Computed values

WMnLiCl<sub>6</sub> (C2) by r2SCAN+U (remark: the magnetic order is undecided) → magnetization M 0.2 μB per atom